We ran ωB97X-D3(BJ) on the transition state of the gas-phase protolysis TaH3Cp2 + CH3SH → TaH3(CH3S)Cp + CpH (singlet path) and found that its interatomic distance R(Ta-C) of the cleaving bond is 2.57 Å, its Mayer bond order for the Ta-C bond being cleaved is 0.69, its interatomic distance R(H-S) of the cleaving bond is 1.70 Å, its Mayer bond order for the H-S bond being cleaved is 0.41, its interatomic distance R(Ta-S) of the incipient bond is 2.54 Å and its Mayer's bond order for the nascent tantalum-sulfur bond is 0.76.
We ran PBEsol on HSE06 geometries on the F(O)–Al(Hf) pair in ordered Hf0.5Zr0.5O2 in Pc (polar orthorhombic phase, Hf and Zr in alternate (001) planes, charge -1, spin 1/2, on the O site with 2 Hf and 1 Zr at a mean 2.11 Å, about C1 symmetry, nucleus: Zr with 7 O at 2.04 to 2.30 Å, 3.55 Å from the atom with the most spin) and found that its ∫(ρ↑ − ρ↓) dV over the atom's Voronoi cell is 0.008 electrons.
When gaseous RhMeCl (name: chloro(methyl)rhodium) is calculated with binary-encounter-Bethe (BEB) theory on G0W0 levels//ωB97X-D3(BJ) (remark: not checked against measurements), the total electron-impact ionization cross section Q_ion(70 eV) is 13.9 Å², the total electron-impact ionization cross section Q_ion(100 eV) is 13.4 Å², the total electron-impact ionization cross section Q_ion(200 eV) is 10.7 Å², the total electron-impact ionization cross section Q_ion(500 eV) is 6.29 Å² and the total electron-impact ionization cross section Q_ion(1000 eV) is 3.82 Å².
We ran DFT-r2SCAN on interstitial H in amorphous InGaZnO4 (charge +1, as a hydroxyl whose O is bonded to Zn at 2.03 Å, Zn at 2.07 Å, In at 2.35 Å, with the next O 2.41 Å from H) (remark: a learned potential made the glass; this method's wavenumbers just missed their lab check) and found that its harmonic O–H stretch wavenumber is 3677 cm⁻¹, its O-H bond length is 0.970 Å and its Bader charge on H is 0.58 e.
We ran PBEsol on HSE06 geometries on the Zn(Ga)–Zn(Ga) pair in hexagonal gallium mononitride (charge 0, spin 1, about Cs symmetry, nucleus: Ga with 4 N at 1.92 to 1.96 Å, 3.83 Å from the atom with the most spin) (remark: probably depends on the cell's size; the isotropic part lacks core polarization) and found that its isotropic hyperfine parameter a(⁶⁹Ga) is -21.1 MHz and its b(⁶⁹Ga) (axial hf term, A∥ = a + 2b) is 0.41 MHz.
We ran TASK on oxygen vacancy near the Al2O3/Si(001) interface (5.3 Å from the lower Si(001) interface (interface 2) into the amorphous Al2O3, bonded to 3 Al atoms) (remark: one site in one model; shallow levels aren't counted; includes a wider rearrangement of the stack; a lower structure may be missing) and found that its equilibrium trap charge state with E_F at E_v of Si is 2 e and its stable charge state at the Si CBM is 0.00 e.
We ran detailed balance with unit sticking on RPBE//rev-vdW-DF2 on atomic fluorine adsorbed on RuAl(110) exposing both Al and Ru atoms (remark: the same calculation in rev-vdW-DF2 missed its lab check on binding energies) and found that its log10 k_des (s⁻¹) at 200 °C is -29.8, its log10 k_des (s⁻¹) at 300 °C is -22.2 and its log10 k_des (s⁻¹) at 400 °C is -16.8.
When an O atom (bonded to 1 In and 3 Zn; 3.65 Å from the defect) at an O vacancy holding one H (charge -1; as H on metal; the missing O was bonded to 1 In and 3 Zn; nearest metals Zn at 1.6 Å, Zn at 1.9 Å, In at 2.1 Å, Zn at 2.5 Å and Zn at 3.1 Å) in indium zinc oxide (amorphous, 1 In per 5 Zn) is calculated with LAK on r2SCAN geometries (remark: such values missed their lab check; a learned potential made the glass; it may ionize in a larger cell; metals trap two of the electrons, and in HSE06 such forms are almost never as stable as charge +1), the ¹⁷O quadrupolar coupling constant C_Q is -2.55 MHz.